Simulation summary

CdCoTeO6 [P-31c]
functional: r2SCAN+U
density of states effective mass for electrons: 7.6 mₑ
effective density of states for electrons at T = 300 K: 5.3e+20 cm^-3
CB1–CB2 separation within the CBM spin channel: 0.00 eV
effective mass of holes: 7.4 mₑ
hole DOS effective mass: 13 mₑ
effective DOS N_v (T = 300 K): 1.1e+21 cm^-3

TaNbWMo [F4̄3m, No. 216]
functional: r²SCAN
stiffness matrix element C11: 391 GPa
stiffness matrix element C12: 166 GPa
stiffness matrix element C44: 59.5 GPa

CaCuP [P6₃/mmc, No. 194]
functional: r²SCAN
interband contribution to ε_2 at 0.5 eV: 0.01
interband contribution to ε_2 at 0.75 eV: 0.01
interband contribution to ε_2 at 1 eV: 0.00
interband contribution to ε_2 at 1.25 eV: 0.02
interband contribution to ε_2 at 1.5 eV: 0.10
interband contribution to ε_2 at 2 eV: 10

ScAlO₃ (scandium aluminate) [P2₁/m, No. 11]
functional: r²SCAN
effective hole mass along a direction tilted 5° from the normal to the a–b plane: 1.6 mₑ
m_h* (5° from a): 4.4 mₑ
effective mass of holes in the b direction: 6.1 mₑ